{"formula": "Ti2RhH2", "sg": "I4/mmm", "xc": "r²SCAN", "remark": "the magnetic order is undecided", "largest site-resolved magnetic moment [Bohr magnetons]": 0.16, "spontaneous magnetization [T]": 0.15, "spin polarization ratio at the Fermi energy (absolute value) [%]": 24, "energy of the lowest non-ferromagnetic order relative to the ferromagnetic state [meV per magnetic atom]": 3.3}
{"formula": "MnSe (manganese(II) selenide)", "sg": "P6_3/mmc", "xc": "r2SCAN+rVV10", "largest site-resolved magnetic moment [Bohr magnetons]": 4.33, "spontaneous magnetization [T]": 0.00, "energy of the lowest non-ferromagnetic order relative to the ferromagnetic state [meV per magnetic atom]": -138}
{"formula": "Ca3Y6Cu5Si5", "sg": "Amm2", "xc": "r²SCAN", "remark": "the magnetic order is undecided", "largest site-resolved magnetic moment [Bohr magnetons]": 0.06, "spontaneous magnetization [T]": 0.01, "spin polarization ratio at the Fermi energy (absolute value) [%]": 1, "energy of the lowest non-ferromagnetic order relative to the ferromagnetic state [meV per magnetic atom]": 3}
{"formula": "Sr2NbO4", "sg": "I4/mmm", "xc": "r2SCAN+rVV10", "largest site-resolved magnetic moment [Bohr magnetons]": 0.30, "energy of the lowest non-ferromagnetic order relative to the ferromagnetic state [meV per magnetic atom]": -9}
{"formula": "LiTcAs", "sg": "P4/nmm", "xc": "r²SCAN", "remark": "the magnetic order is undecided", "largest site-resolved magnetic moment [Bohr magnetons]": 0.67, "spontaneous magnetization [T]": 0.17, "spin polarization ratio at the Fermi energy (absolute value) [%]": 21, "energy of the lowest non-ferromagnetic order relative to the ferromagnetic state [meV per magnetic atom]": -0.3}
{"formula": "ScMoO4", "sg": "C2/m", "xc": "r2SCAN+rVV10", "largest site-resolved magnetic moment [Bohr magnetons]": 0.36, "spontaneous magnetization [T]": 0.00, "energy of the lowest non-ferromagnetic order relative to the ferromagnetic state [meV per magnetic atom]": -28}
{"formula": "Sc2Al", "sg": "P6_3/mmc", "xc": "r²SCAN", "largest site-resolved magnetic moment [Bohr magnetons]": 0.32, "spontaneous magnetization [T]": 0.14, "spin polarization ratio at the Fermi energy (absolute value) [%]": 53}
{"formula": "LaFe2Ge2", "sg": "I4/mmm", "xc": "r2SCAN+rVV10", "largest site-resolved magnetic moment [Bohr magnetons]": 2.84, "spontaneous magnetization [T]": 0.70, "spin polarization ratio at the Fermi energy (absolute value) [%]": 39, "energy of the lowest non-ferromagnetic order relative to the ferromagnetic state [meV per magnetic atom]": 15}
{"formula": "Co2NiAl4", "sg": "P4/mmm", "xc": "r²SCAN", "remark": "the magnetic order is undecided", "largest site-resolved magnetic moment [Bohr magnetons]": 0.83, "spontaneous magnetization [T]": 0.14, "spin polarization ratio at the Fermi energy (absolute value) [%]": 32, "energy of the lowest non-ferromagnetic order relative to the ferromagnetic state [meV per magnetic atom]": 2.8}
{"formula": "Li6BaZn2", "sg": "P-3m1", "xc": "r²SCAN", "largest site-resolved magnetic moment [Bohr magnetons]": 0.10, "spontaneous magnetization [T]": 0.01, "spin polarization ratio at the Fermi energy (absolute value) [%]": 3, "energy of the lowest non-ferromagnetic order relative to the ferromagnetic state [meV per magnetic atom]": 36}
{"formula": "TiFeGe", "sg": "P-62m", "xc": "r²SCAN", "largest site-resolved magnetic moment [Bohr magnetons]": 2.29, "spontaneous magnetization [T]": 0.00, "spin polarization ratio at the Fermi energy (absolute value) [%]": 0.0, "energy of the lowest non-ferromagnetic order relative to the ferromagnetic state [meV per magnetic atom]": -92}
{"formula": "CaCo2PtO6", "sg": "Cmmm", "xc": "r²SCAN", "largest site-resolved magnetic moment [Bohr magnetons]": 0.47, "spontaneous magnetization [T]": 0.19, "spin polarization ratio at the Fermi energy (absolute value) [%]": 91, "energy of the lowest non-ferromagnetic order relative to the ferromagnetic state [meV per magnetic atom]": 19}